Simulation summary

When ZrTe in F-43m is calculated with MS2, the average DOS within approximately ±0.2 eV of the Fermi level is 1.788 states/eV per atom and the Fermi velocity averaged over the Fermi surface is 2.364 10⁵ m/s. We ran evGW0@PBEsol on K2CdTiO4 in I-4 (+1.12% shear strain between [001] and [110]) and found that its calculated energy gap is 4.83 eV. When Co₅Pd₂Ni in #160 is calculated with EAM (force field) (remark: without LO-TO splitting), the maximum zone-center phonon frequency (no LO-TO splitting) is 294 1/cm. We ran r²SCAN on Cu4Zn3 in Immm (at 5 GPa) and found that its maximum distance from Zn to its first-shell neighbors is 2.655 angstrom and its volumetric change is -3.304 %. When C2N2O6S2 in C2/c (at 6 GPa) is calculated with r²SCAN+D4+SOC, the average volume per atom is 10.5 Å³/atom. We ran revTPSS on Hf₄CN₃ in #65 (using the Ti₄CN₃ cell parameters) and found that its average DOS within approximately ±0.2 eV of the Fermi level is 0.221 states/eV per atom. When Sc3In2N5 in Immm (+1.5% biaxial strain in the (100) plane) is calculated with r²SCAN, the E_strain is 7.194 meV atom⁻¹ and the average in-plane stress (tensile positive) is 6.316 GPa. When Cd₄HgSe₂Te₃ in #160 is calculated with PET-OMAD-S (machine-learned potential) (remark: without LO-TO splitting), the maximum zone-center phonon frequency (no LO-TO splitting) is 183 1/cm. We ran GGA-PBEsol on Al4Si2SeS in Aem2 and found that its average volume per atom is 22.4 Å³/atom. We ran r²SCAN on Cr₂OTeI₂ in #59 (P = 1 GPa) and found that its magnetic moment per atom is 1.03 Bohr magnetons per atom. When Nb₃GeN in #63 is calculated with r²SCAN, the average DOS within approximately ±0.2 eV of the Fermi level is 0.443 states/eV per atom. We ran MACE-MPA-0 (machine-learned potential) on V5CoGe2 in P-4m2 and found that its lowest q = 0 optical phonon frequency ν_opt (minus sign if imaginary) is 114.0 1/cm. When Hg₃CdS₂Se₂ in #35 is calculated with r²SCAN, the calculated energy gap is 0.00 eV. When HgO in #154 is calculated with PBEsol+D3 (remark: doubtful), the hole effective mass (harmonic mean over directions) is 1.806 m_e. When Ca2Al2Te5 in P-3m1 is calculated with HSE03, the calculated direct gap E_g,dir is 0.892 eV. When RbLi3Ga4H4 in Pm is calculated with GGA-PBEsol, the a is 6.978 angstrom, the b lattice parameter is 4.324 angstrom, the lattice constant c is 7.309 angstrom, the density ρ is 2.976 g/cm³, the mean nearest-neighbour (NN) spacing is 1.891 angstrom and the conventional-cell β is 100.1 degrees.